First-principles data

At the DFT (r2SCAN) level, BiThSb (I4/mmm) shows an electrical resistivity due to phonon scattering at 300 K in the direction of highest conductivity, calculated with r²SCAN of 14.32 μΩ·cm, a r2SCAN electrical resistivity anisotropy ratio (max/min) of 1.58, a ρ_ph(77 K) from Ziman's formula with r2SCAN of 3.42 μΩ·cm, a r2SCAN phonon-limited TCR at 300 K of 0.34 % per K, a Drude relaxation time at 300 K of 14.7 fs and a ħω_p (r²SCAN) of 4.52 eV.
At the DFT (r2SCAN) level, AuPd2Lu (P42/mmc) shows an electrical resistivity due to phonon scattering at 300 K in the direction of highest conductivity, calculated with r²SCAN of 13.97 μΩ·cm.
According to DFT (r2SCAN), Mg2Rh3Al2 (I4/mmm) has an electrical resistivity due to phonon scattering at 300 K in the direction of highest conductivity, calculated with r²SCAN of 2.97 μΩ·cm, a r2SCAN electrical resistivity anisotropy ratio (max/min) of 1.21, a ρ_ph(77 K) from Ziman's formula with r2SCAN of 0.33 μΩ·cm, a r2SCAN phonon-limited TCR at 300 K of 0.40 % per K, a Drude relaxation time at 300 K of 70.0 fs and a ħω_p (r²SCAN) of 4.71 eV.
According to DFT (r2SCAN), Al3Yb (Pm-3m) has an electrical resistivity due to phonon scattering at 300 K in the direction of highest conductivity, calculated with r²SCAN of 9.78 μΩ·cm.
According to DFT (r2SCAN), Cd3Lu (Cmcm) has an electrical resistivity due to phonon scattering at 300 K in the direction of highest conductivity, calculated with r²SCAN of 11.17 μΩ·cm.
At the DFT (r2SCAN) level, InTcZr2 (P4/mmm) shows an electrical resistivity due to phonon scattering at 300 K in the direction of highest conductivity, calculated with r²SCAN of 31.37 μΩ·cm.
According to DFT (r2SCAN), Al2RuTc (P4/nmm) has an electrical resistivity due to phonon scattering at 300 K in the direction of highest conductivity, calculated with r²SCAN of 18.06 μΩ·cm, a r2SCAN electrical resistivity anisotropy ratio (max/min) of 3.77, a ρ_ph(77 K) from Ziman's formula with r2SCAN of 2.99 μΩ·cm, a r2SCAN phonon-limited TCR at 300 K of 0.382 % per K, a Drude momentum relaxation time at T = 300 K calculated with r²SCAN of 16.6 fs and a ħω_p (r²SCAN) of 3.51 eV.
According to DFT (r2SCAN), L12 Cu3Pd (Pm-3m) has an electrical resistivity due to phonon scattering at 300 K in the direction of highest conductivity, calculated with r²SCAN of 2.75 μΩ·cm, a r2SCAN electrical resistivity anisotropy ratio (max/min) of 1, a ρ_ph(77 K) from Ziman's formula with r2SCAN of 0.41 μΩ·cm, a r2SCAN phonon-limited TCR at 300 K of 0.364 % per K, a Drude momentum relaxation time at T = 300 K calculated with r²SCAN of 34.1 fs and a ħω_p (r²SCAN) of 7.21 eV.